First-principles data

Calculations on a nitrogen substitutional in c-silicon (net charge +1 e) with DFT-r2SCAN yield a distance from N to Si (the 4 nearest Si) of 2.03 Å and a stretching force constant between N and Si (the 4 nearest Si) of 1.6 eV/Å².